Calculated properties

DFT-PBEsol predicts that Na3HF2 in P-3m1 has a lowest optical phonon frequency at Γ (imaginary shown as negative) of 116.1 cm-1. DFT-PBEsol predicts that trigonal ordered CGe₃.₅Si₁.₅ in P3m1 has a lowest optical phonon frequency at Γ (imaginary shown as negative) of 45.83 cm-1. rev-vdW-DF2 gives cubic Ca₃GaN in Pm3̄m a lowest optical phonon frequency at Γ (imaginary shown as negative) of 102.1 cm-1. DFT-HSE06 predicts that hexagonal LuCuCd in P6₃/mmc has a lowest optical phonon frequency at Γ (imaginary shown as negative) of 69.89 cm-1. DFT-HSE06 predicts that orthorhombic BaZnTe₂O₇ in Ama2 (-2% (001) biaxial strain) has a lowest optical phonon frequency at Γ (imaginary shown as negative) of 58.25 cm-1. DFT-r2SCAN gives CdHgZn3S5 in R3m a lowest optical phonon frequency at Γ (imaginary shown as negative) of 24.39 cm-1, a lattice thermal conductivity (κ_xx + κ_yy + κ_zz)/3 at 300 K of 2.539 W/(m K), a phonon thermal conductivity perpendicular to the c-axis at 300 K of 3.415 W/(m K) and an isotropic average of the lattice thermal conductivity tensor at 300 K in the absence of isotopic disorder of 2.619 W/(m K). PET-OMat-S (machine-learned potential) gives tetragonal LaRu₂GeAs in I4mm a lowest optical phonon frequency at Γ (imaginary shown as negative) of 100.6 cm-1. DFT-r2SCAN predicts that orthorhombic Rh₃Pd₃Zn₃InGa₂ in Cmm2 (at a pressure of 2 GPa) has a lowest optical phonon frequency at Γ (imaginary shown as negative) of 64.01 cm-1. MACE-MPA-0 (machine-learned potential) gives trigonal Zr₃V₃C₂N₄ in P3m1 a lowest optical phonon frequency at Γ (imaginary shown as negative) of 80.72 cm-1. DFT-PBEsol gives cubic MgHfPtZn in F4̄3m (at a pressure of 5 GPa) a lowest optical phonon frequency at Γ (imaginary shown as negative) of 107.8 cm-1. SevenNet-l3i5 (machine-learned potential) predicts that tetragonal AuAgIn₄ in P4/mmm has a lowest optical phonon frequency at Γ (imaginary shown as negative) of 39.25 cm-1. DFT-r2SCAN gives rhombohedral HgIn₄Sb₄S in R3m a lowest optical phonon frequency at Γ (imaginary shown as negative) of 10.77 cm-1.